{"formula": "Cr₃KS₅", "sg": "C2/m", "case": "element: Cr", "xc": "r²SCAN+U+V", "average U value from linear response theory with r²SCAN [eV]": 5.74, "average intersite interaction V with the ligands from r2SCAN linear-response theory [eV]": 0.46}